Calculated properties

| formula | space group | system | theory | remark | result |
|---|---|---|---|---|---|
| MgZrPdZn | F-43m | neutral Zr-on-Mg antisite, 32-atom cell | r²SCAN | doubtful: the average over energy may be far from the value at the Fermi level itself, and can even change the other way | DOS within ~0.4 eV of E_F 0.456 states/eV per atom |
| HfTiTe4 | P-3m1 | I substituting for Te (site 2 of 4), 1 in 24 | mBEEF | - | DOS within ~0.4 eV of E_F 0.423 states/eV per atom |
| O4 Pd1 Pt1 Rb2 | Pm | - | AM05 | - | DOS within ~0.4 eV of E_F 0.710 states/eV per atom |
| Al5 Co2 Ni2 Pt1 | Cm | - | r²SCAN | - | DOS within ~0.4 eV of E_F 0.281 states/eV per atom; spin polarization near E_F -3.11 %; maximum local spin moment 1.310 μB |
| Sc4 Si1 Te3 | P2/c | - | PBEsol | - | DOS within ~0.4 eV of E_F 0.439 states/eV per atom |
| Ba1 Bi4 In1 | F-43m | substitutional magnesium on the indium site (MgIn), 1 in 4 | BEEF-vdW | doubtful | DOS within ~0.4 eV of E_F 0.601 states/eV per atom |
| SrMg2InSn | I4mm | - | TM | - | DOS within ~0.4 eV of E_F 0.297 states/eV per atom |
| Pd7 Ru1 | Fm-3m | substitutional manganese on the ruthenium site (MnRu), 1 in 4 | HSE06 | doubtful: the cells may be in different spin or electronic states, so their differences needn't come from the stated change | DOS within ~0.4 eV of E_F 0.528 states/eV per atom |
| TiMo2Si2C5 | R3m | neutral Mo vacancy (site 2 of 2), 40-atom cell | PBEsol | - | DOS within ~0.4 eV of E_F 0.334 states/eV per atom |
| Fe2 Rb1 Te3 | C2221 | - | PBEsol | - | DOS within ~0.4 eV of E_F 0.803 states/eV per atom; maximum local spin moment 2.235 μB |
| Hg1 In2 Te2 | P-1 | substitutional lead on the indium site (PbIn) (next to 2 Hg and 4 Te), 1 in 12 | HSE12s | - | DOS within ~0.4 eV of E_F 0.305 states/eV per atom |
| Ba3CaPd | R-3m | - | PBEsol | - | DOS within ~0.4 eV of E_F 0.903 states/eV per atom |
| Cu3 Ni1 Pd1 Sc1 | R3m | - | LDA | - | DOS within ~0.4 eV of E_F 0.470 states/eV per atom |
| Cu2 Ga2 Mg1 Sc1 | P-3m1 | - | rev-vdW-DF2 | - | DOS within ~0.4 eV of E_F 0.430 states/eV per atom |
| Al1 Pd1 V6 | Pm-3 | neutral vacant vanadium site (Va_V), 32-atom cell | r²SCAN | - | DOS within ~0.4 eV of E_F 1.188 states/eV per atom |
| MnPtNi2 | I-4m2 | Cu substituting for Mn, 1 in 8 | PBEsol | - | DOS within ~0.4 eV of E_F 1.269 states/eV per atom; spin polarization near E_F 10.30 %; maximum local spin moment 3.107 μB |
| SrCdNi6O8 | Pm-3 | - | PBEsol | - | DOS within ~0.4 eV of E_F 0.458 states/eV per atom; ΔH_mix relative to CdNi3O4 (Pm-3n) and SrNi3O4 (Pm-3n) -7.926 meV/atom |
| Ti3ZnC2 MAX phase | - | - | PBEsol | - | DOS within ~0.4 eV of E_F 0.517 states/eV per atom |
| Bi1 O8 Sc2 W1 | Cmmm | - | optB88-vdW | - | DOS within ~0.4 eV of E_F 0.115 states/eV per atom |
| Bi1 Co1 Cu1 Sn1 | P3m1 | - | r²SCAN+SOC | - | DOS within ~0.4 eV of E_F 0.606 states/eV per atom |
| Ni1 Pt6 Zn2 | Fmmm | neutral vacant platinum site (VPt) (next to 2 Ni, 8 Pt and 2 Zn), 27-atom cell | r²SCAN | doubtful: the cells may be in different spin or electronic states, so their differences needn't come from the stated change | DOS within ~0.4 eV of E_F 0.641 states/eV per atom; total spin magnetic moment of the cell 4.287 μB |
| Nb2C | Pnma | Cr substituting for Nb (site 2 of 2), 1 in 16 | HSE06 | - | DOS within ~0.4 eV of E_F 0.254 states/eV per atom |
| Se12 Ta7 | C2/m | - | rVV10 | - | DOS within ~0.4 eV of E_F 0.545 states/eV per atom; arithmetic mean of the Voigt and Reuss shear moduli 30.44 GPa; modulus of elasticity (Hill average) 78.29 GPa; Hill-averaged Poisson ratio 0.286 |
| Hf1 S3 Sn1 Te1 | P3m1 | substitutional chlorine on the sulfur site (ClS) (site 1 of 3), 1 in 12 | HSE03 | - | DOS within ~0.4 eV of E_F 0.338 states/eV per atom |
| Mo2P3 | P-6m2 | - | PBEsol | - | DOS within ~0.4 eV of E_F 0.220 states/eV per atom |
| Ba2 Cu1 Ni1 | R3m | neutral copper-on-nickel antisite (CuNi), 28-atom cell | MS-PBEl | - | DOS within ~0.4 eV of E_F 0.829 states/eV per atom |
| Y3Au3Ag3InGa2 | Imm2 | - | PBEsol | - | DOS within ~0.4 eV of E_F 0.363 states/eV per atom; highest phonon frequency at q = 0 for the cell used in the calculation 189.3 1/cm |
| hexagonal tantalum diboride | - | - | HSEsol+SOC | - | DOS within ~0.4 eV of E_F 0.287 states/eV per atom |
| KSr2Nb3O9 | P-3m1 | Ca substituting for Sr, 1 in 4 | r²SCAN | - | DOS within ~0.4 eV of E_F 0.215 states/eV per atom |
| Al8 C3 N4 | R-3m | substitutional copper on the aluminum site (CuAl) (next to 1 C and 3 N), 1 in 24 | HSE06 | - | DOS within ~0.4 eV of E_F 0.080 states/eV per atom; spin polarization near E_F -34.58 %; total spin magnetic moment of the cell 2.136 μB; maximum local spin moment 0.555 μB |
| Pt3Ge2 | Cmcm | Re substituting for Pt (10-fold site), 16.7% Re | HSE06 | - | DOS within ~0.4 eV of E_F 0.332 states/eV per atom |
| Ag2 Al1 | P4/nmm | - | MS0 | doubtful | DOS within ~0.4 eV of E_F 0.363 states/eV per atom |